{"compound": "iridium monosilicide (IrSi)", "space_group": "#62", "system": "Arᵢ diffusion, migrating argon ejects and replaces a lattice silicon atom, in the [001] direction, where transport is slowest", "method": "r2SCAN + harmonic transition-state theory", "remark": "not checked against measurements; the small cell strains the interstitial, raising its energy; the small cell strains the saddle, raising its energy; one saddle of the network is mostly a move of host atoms, with an assumed prefactor; a lower path may have been missed; most of the impurity would be trapped at vacancies, so a measured diffusivity would be lower", "log₁₀ D (D in m²/s) at 100 °C": -50.5, "log₁₀ D (D in m²/s) at 400 °C": -30.7, "log₁₀ D (D in m²/s) at 800 °C": -21.5, "Arrhenius activation energy Ea of diffusion at 400 °C [eV]": 3.29, "log10 of the diffusion pre-exponential factor D0 (m²/s) at 400 °C": -6.1}
{"compound": "additional F atom in a-TiN", "system": "mean across supercells, quantum tunneling not included", "method": "r2SCAN + harmonic transition-state theory", "remark": "not checked against measurements; the glass itself settled at a site, which makes this unsure; a most stable site has a host atom moved to another place, and a lower one may have been missed; a cell of the glass isn't fully settled; the settled glass's own saddles weren't calculated, which makes the barrier unsure; for H in metallic glasses such barriers are mostly above the measured ones; a learned potential made the glass; may be off by several orders of magnitude", "log₁₀(D/m² s⁻¹) at 25 °C": -64.5, "log₁₀(D/m² s⁻¹) at 100 °C": -52.9, "log₁₀(D/m² s⁻¹) at 400 °C": -32.4}
{"compound": "ruthenium aluminide (RuAl)", "space_group": "#221", "system": "Iᵢ diffusion, resting state: I_Al + kicked-out Al", "method": "PBEsol + harmonic transition-state theory on rescaled r2SCAN geometries and vibrations", "remark": "not checked against measurements; the lowest interstitial has a host atom off its site, which may take a high barrier to reach; the small cell strains the interstitial, raising its energy; the small cell strains the saddle, raising its energy; most of the impurity would be trapped at vacancies, so a measured diffusivity would be lower; reaching this path from the most stable site may cost more", "log₁₀ D (D in m²/s) at 100 °C": -30.9, "log₁₀ D (D in m²/s) at 400 °C": -20.2, "log₁₀ D (D in m²/s) at 800 °C": -15.2, "Arrhenius activation energy Ea of diffusion at 400 °C [eV]": 1.78, "log10 of the diffusion pre-exponential factor D0 (m²/s) at 400 °C": -6.8}
{"compound": "AlCTa₂", "space_group": "#194", "system": "Bᵢ diffusion, ground state B_C with the C atom pushed out, slow axis [001]", "method": "PBEsol + harmonic transition-state theory on rescaled r2SCAN geometries and vibrations", "remark": "not checked against measurements; the lowest interstitial has a host atom off its site, which may take a high barrier to reach; in the undisturbed crystal it would dissolve less, bind to vacancies more strongly and perhaps move faster; most of the impurity would be trapped at vacancies, so a measured diffusivity would be lower; reaching this path from the most stable site may cost more", "log₁₀ D (D in m²/s) at 100 °C": -60.4, "log₁₀ D (D in m²/s) at 400 °C": -36.1, "log₁₀ D (D in m²/s) at 800 °C": -24.9, "Arrhenius activation energy Ea of diffusion at 400 °C [eV]": 4.04, "log10 of the diffusion pre-exponential factor D0 (m²/s) at 400 °C": -5.9}
{"compound": "AlCTi₂", "space_group": "#194", "system": "Fᵢ diffusion, fast-diffusion direction, parallel to the (001) plane", "method": "r2SCAN + harmonic transition-state theory", "remark": "not checked against measurements; one saddle of the network is mostly a move of host atoms, with an assumed prefactor", "log₁₀ D (D in m²/s) at 100 °C": -19.1, "log₁₀ D (D in m²/s) at 400 °C": -13.4, "log₁₀ D (D in m²/s) at 800 °C": -10.7, "Arrhenius activation energy Ea of diffusion at 400 °C [eV]": 0.95, "log10 of the diffusion pre-exponential factor D0 (m²/s) at 400 °C": -6.3}
{"compound": "tungsten carbide (WC)", "space_group": "#187", "system": "Oᵢ diffusion, direction of maximum diffusivity, only weakly anisotropic", "method": "RPBE + harmonic transition-state theory on rescaled r2SCAN geometries and vibrations", "remark": "not checked against measurements; a lower path may have been missed; most of the impurity would be trapped at vacancies, so a measured diffusivity would be lower", "log₁₀ D (D in m²/s) at 100 °C": -42.4, "log₁₀ D (D in m²/s) at 400 °C": -25.9, "log₁₀ D (D in m²/s) at 800 °C": -18.3, "Arrhenius activation energy Ea of diffusion at 400 °C [eV]": 2.75, "log10 of the diffusion pre-exponential factor D0 (m²/s) at 400 °C": -5.3}
{"compound": "Ni3Si", "space_group": "Pm-3m", "system": "S migration by the interstitial mechanism", "method": "RPBE + harmonic transition-state theory on rescaled r2SCAN geometries and vibrations", "remark": "not checked against measurements; the small cell strains the interstitial, raising its energy; the small cell strains the saddle, raising its energy; one hop wasn't confirmed by a DFT saddle, so a barrier may be higher; most of the impurity would be trapped at vacancies, so a measured diffusivity would be lower", "log₁₀ D (D in m²/s) at 100 °C": -12.3, "log₁₀ D (D in m²/s) at 400 °C": -9.9, "log₁₀ D (D in m²/s) at 800 °C": -8.8, "Arrhenius activation energy Ea of diffusion at 400 °C [eV]": 0.38, "log10 of the diffusion pre-exponential factor D0 (m²/s) at 400 °C": -7.0}
{"compound": "hafnium diboride (HfB₂)", "space_group": "#191", "system": "Oᵢ diffusion, along the slowest direction, in the (001) plane", "method": "r2SCAN + harmonic transition-state theory", "remark": "not checked against measurements; most of the impurity would be trapped at vacancies, so a measured diffusivity would be lower", "log₁₀ D (D in m²/s) at 100 °C": -20.7, "log₁₀ D (D in m²/s) at 400 °C": -14.5, "log₁₀ D (D in m²/s) at 800 °C": -11.6, "Arrhenius activation energy Ea of diffusion at 400 °C [eV]": 1.04, "log10 of the diffusion pre-exponential factor D0 (m²/s) at 400 °C": -6.7}
{"compound": "Ti2AlN", "space_group": "P63/mmc", "system": "C migration by the interstitial mechanism, at rest C takes a site of N and pushes that atom out, in the fastest direction, within the (001) plane", "method": "PBEsol + harmonic transition-state theory on rescaled r2SCAN geometries and vibrations", "remark": "not checked against measurements; the lowest interstitial has a host atom off its site, which may take a high barrier to reach; in the undisturbed crystal it would dissolve less, bind to vacancies more strongly and perhaps move faster; reaching this path from the most stable site may cost more", "log₁₀ D (D in m²/s) at 100 °C": -30.7, "log₁₀ D (D in m²/s) at 400 °C": -20.0, "log₁₀ D (D in m²/s) at 800 °C": -15.0, "Arrhenius activation energy Ea of diffusion at 400 °C [eV]": 1.79, "log10 of the diffusion pre-exponential factor D0 (m²/s) at 400 °C": -6.6}
{"compound": "molybdenum phosphide (MoP)", "space_group": "#187", "system": "Bᵢ diffusion, in the direction of most rapid transport, [001]", "method": "RPBE + harmonic transition-state theory on rescaled r2SCAN geometries and vibrations", "remark": "not checked against measurements; most of the impurity would be trapped at vacancies, so a measured diffusivity would be lower", "log₁₀ D (D in m²/s) at 100 °C": -16.2, "log₁₀ D (D in m²/s) at 400 °C": -11.8, "log₁₀ D (D in m²/s) at 800 °C": -9.7, "Arrhenius activation energy Ea of diffusion at 400 °C [eV]": 0.73, "log10 of the diffusion pre-exponential factor D0 (m²/s) at 400 °C": -6.3}
{"compound": "nickel monosilicide (NiSi)", "space_group": "#62", "system": "Bᵢ diffusion, direction of minimum diffusion coefficient: [001]", "method": "PBEsol + harmonic transition-state theory on rescaled r2SCAN geometries and vibrations", "remark": "not checked against measurements; the barrier for three-dimensional diffusion is at rougher settings; one hop wasn't confirmed by a DFT saddle, so a barrier may be higher; most of the impurity would be trapped at vacancies, so a measured diffusivity would be lower", "log₁₀ D (D in m²/s) at 100 °C": -22.3, "log₁₀ D (D in m²/s) at 400 °C": -15.1, "log₁₀ D (D in m²/s) at 800 °C": -11.8, "Arrhenius activation energy Ea of diffusion at 400 °C [eV]": 1.19, "log10 of the diffusion pre-exponential factor D0 (m²/s) at 400 °C": -6.2}
{"compound": "Al₃Ru₂", "space_group": "#139", "system": "Brᵢ diffusion, fast-diffusion direction, parallel to the (001) plane", "method": "r2SCAN + harmonic transition-state theory", "remark": "not checked against measurements; the small cell strains the interstitial, raising its energy; the small cell strains the saddle, raising its energy; most of the impurity would be trapped at vacancies, so a measured diffusivity would be lower; reaching this path from the most stable site may cost more", "log₁₀ D (D in m²/s) at 100 °C": -35.5, "log₁₀ D (D in m²/s) at 400 °C": -22.4, "log₁₀ D (D in m²/s) at 800 °C": -16.3, "Arrhenius activation energy Ea of diffusion at 400 °C [eV]": 2.18, "log10 of the diffusion pre-exponential factor D0 (m²/s) at 400 °C": -6.1}
{"compound": "W", "space_group": "Pm-3n", "system": "I migration by the interstitial mechanism", "method": "PBEsol + harmonic transition-state theory on rescaled r2SCAN geometries and vibrations", "remark": "not checked against measurements; the small cell strains the interstitial, raising its energy; the small cell strains the saddle, raising its energy; most of the impurity would be trapped at vacancies, so a measured diffusivity would be lower", "log₁₀ D (D in m²/s) at 100 °C": -18.1, "log₁₀ D (D in m²/s) at 400 °C": -13.1, "log₁₀ D (D in m²/s) at 800 °C": -10.9, "Arrhenius activation energy Ea of diffusion at 400 °C [eV]": 0.81, "log10 of the diffusion pre-exponential factor D0 (m²/s) at 400 °C": -7.1}
{"compound": "OsAl", "space_group": "Pm-3m", "system": "I migration by the interstitial mechanism, at rest I takes a site of Al and pushes that atom out", "method": "RPBE + harmonic transition-state theory on rescaled r2SCAN geometries and vibrations", "remark": "not checked against measurements; the lowest interstitial has a host atom off its site, which may take a high barrier to reach; the small cell strains the interstitial, raising its energy; the small cell strains the saddle, raising its energy; one saddle of the network is mostly a move of host atoms, with an assumed prefactor; most of the impurity would be trapped at vacancies, so a measured diffusivity would be lower; reaching this path from the most stable site may cost more", "log₁₀ D (D in m²/s) at 100 °C": -19.8, "log₁₀ D (D in m²/s) at 400 °C": -14.3, "log₁₀ D (D in m²/s) at 800 °C": -11.8, "Arrhenius activation energy Ea of diffusion at 400 °C [eV]": 0.91, "log10 of the diffusion pre-exponential factor D0 (m²/s) at 400 °C": -7.5}
{"compound": "additional C atom in a-Ta₄N₅", "system": "mean across supercells, quantum tunneling not included", "method": "r2SCAN + harmonic transition-state theory", "remark": "not checked against measurements; a most stable site has a host atom moved to another place, and a lower one may have been missed; an unconverged hop may be higher; a cell of the glass isn't fully settled; the settled glass's own saddles weren't calculated, which makes the barrier unsure; for H in metallic glasses such barriers are mostly above the measured ones; a learned potential made the glass; may be off by several orders of magnitude", "log₁₀(D/m² s⁻¹) at 25 °C": -77.4, "log₁₀(D/m² s⁻¹) at 100 °C": -63.2, "log₁₀(D/m² s⁻¹) at 400 °C": -38.0}
{"compound": "additional C atom in a-Ti₄₂C₁₇N₄₁", "system": "mean across supercells, quantum tunneling not included", "method": "PBEsol + harmonic transition-state theory on rescaled r2SCAN geometries and vibrations", "remark": "not checked against measurements; the glass itself settled at a site, which makes this unsure; a most stable site has a host atom moved to another place, and a lower one may have been missed; an unconverged hop may be higher; the glass itself settled at a saddle, which makes this unsure; one hop may have a higher saddle; exchange with the host's own atoms wasn't searched, and may be easier; for H in metallic glasses such barriers are mostly above the measured ones; a learned potential made the glass; may be off by several orders of magnitude", "log₁₀(D/m² s⁻¹) at 25 °C": -55.4, "log₁₀(D/m² s⁻¹) at 100 °C": -45.6, "log₁₀(D/m² s⁻¹) at 400 °C": -28.3}
{"compound": "additional B atom in a-Ta₃₆Si₁₄N₅₀", "system": "mean across supercells, quantum tunneling not included", "method": "RPBE + harmonic transition-state theory on rescaled r2SCAN geometries and vibrations", "remark": "not checked against measurements; the glass itself settled at a site, which makes this unsure; the glass itself settled at a saddle, which makes this unsure; a most stable site has a host atom moved to another place, and a lower one may have been missed; for H in metallic glasses such barriers are mostly above the measured ones; a learned potential made the glass; may be off by several orders of magnitude", "log₁₀(D/m² s⁻¹) at 25 °C": -49.6, "log₁₀(D/m² s⁻¹) at 100 °C": -41.0, "log₁₀(D/m² s⁻¹) at 400 °C": -25.7}
{"compound": "Hf", "space_group": "P63/mmc", "system": "F migration by the interstitial mechanism, in the slowest direction, nearly isotropic", "method": "PBEsol + harmonic transition-state theory on rescaled r2SCAN geometries and vibrations", "remark": "not checked against measurements", "log₁₀ D (D in m²/s) at 100 °C": -25.4, "log₁₀ D (D in m²/s) at 400 °C": -17.0, "log₁₀ D (D in m²/s) at 800 °C": -13.1, "Arrhenius activation energy Ea of diffusion at 400 °C [eV]": 1.40, "log10 of the diffusion pre-exponential factor D0 (m²/s) at 400 °C": -6.5}
{"compound": "tungsten mononitride (WN)", "space_group": "#221", "system": "Oᵢ diffusion, resting state: O_N + kicked-out N", "method": "PBEsol + harmonic transition-state theory on rescaled r2SCAN geometries and vibrations", "remark": "not checked against measurements; the lowest interstitial has a host atom off its site, which may take a high barrier to reach; in the undisturbed crystal it would dissolve less, bind to vacancies much more strongly and perhaps move faster; the barrier for three-dimensional diffusion is at rougher settings; one hop wasn't confirmed by a DFT saddle, so a barrier may be higher; a lower path may have been missed; reaching this path from the most stable site may cost more", "log₁₀ D (D in m²/s) at 100 °C": -81.6, "log₁₀ D (D in m²/s) at 400 °C": -48.3, "log₁₀ D (D in m²/s) at 800 °C": -32.8, "Arrhenius activation energy Ea of diffusion at 400 °C [eV]": 5.53, "log10 of the diffusion pre-exponential factor D0 (m²/s) at 400 °C": -6.8}
{"compound": "TiAlN2", "space_group": "I41/amd", "system": "C migration by the interstitial mechanism, at rest C takes a site of N and pushes that atom out, in the fastest direction, within the (001) plane", "method": "r2SCAN + harmonic transition-state theory", "remark": "not checked against measurements; most of the impurity would be trapped at vacancies, so a measured diffusivity would be lower", "log₁₀ D (D in m²/s) at 100 °C": -33.1, "log₁₀ D (D in m²/s) at 400 °C": -21.4, "log₁₀ D (D in m²/s) at 800 °C": -16.0, "Arrhenius activation energy Ea of diffusion at 400 °C [eV]": 1.94, "log10 of the diffusion pre-exponential factor D0 (m²/s) at 400 °C": -6.9}
{"compound": "CoSi2", "space_group": "Fm-3m", "system": "H migration by the interstitial mechanism, no tunneling", "method": "r2SCAN + harmonic transition-state theory", "remark": "not checked against measurements", "log₁₀ D (D in m²/s) at 100 °C": -9.0, "log₁₀ D (D in m²/s) at 400 °C": -8.1, "log₁₀ D (D in m²/s) at 800 °C": -7.7, "Arrhenius activation energy Ea of diffusion at 400 °C [eV]": 0.14, "log10 of the diffusion pre-exponential factor D0 (m²/s) at 400 °C": -7.0}
{"compound": "an extra Cl atom in amorphous Ti35Al15N50", "system": "mean over cells, no tunneling", "method": "RPBE + harmonic transition-state theory on rescaled r2SCAN geometries and vibrations", "remark": "not checked against measurements; the glass itself settled at a site, which makes this unsure; the glass itself settled at a saddle, which makes this unsure; a cell of the glass isn't fully settled; the settled glass's own saddles weren't calculated, which makes the barrier unsure; a most stable site has a host atom moved to another place, and a lower one may have been missed; one hop may have a higher saddle; an unconverged hop may be higher; leaves out a cell with no converged saddle; for H in metallic glasses such barriers are mostly above the measured ones; a learned potential made the glass; may be off by several orders of magnitude", "log₁₀(D/m² s⁻¹) at 25 °C": -67.8, "log₁₀(D/m² s⁻¹) at 100 °C": -55.6, "log₁₀(D/m² s⁻¹) at 400 °C": -33.9}
{"compound": "TaN", "space_group": "P-62m", "system": "F migration by the interstitial mechanism, on the way F takes a site of N and pushes that atom out, in the fastest direction, nearly isotropic", "method": "r2SCAN + harmonic transition-state theory", "remark": "not checked against measurements; a lower path may have been missed", "log₁₀ D (D in m²/s) at 100 °C": -66.8, "log₁₀ D (D in m²/s) at 400 °C": -39.5, "log₁₀ D (D in m²/s) at 800 °C": -26.9, "Arrhenius activation energy Ea of diffusion at 400 °C [eV]": 4.52, "log10 of the diffusion pre-exponential factor D0 (m²/s) at 400 °C": -5.6}
{"compound": "Ti5Si3", "space_group": "P63/mcm", "system": "B migration by the interstitial mechanism, in the fastest direction, along [001]", "method": "r2SCAN+rVV10 + harmonic transition-state theory on rescaled r2SCAN geometries and vibrations", "remark": "not checked against measurements", "log₁₀ D (D in m²/s) at 100 °C": -44.7, "log₁₀ D (D in m²/s) at 400 °C": -27.2, "log₁₀ D (D in m²/s) at 800 °C": -19.1, "Arrhenius activation energy Ea of diffusion at 400 °C [eV]": 2.90, "log10 of the diffusion pre-exponential factor D0 (m²/s) at 400 °C": -5.5}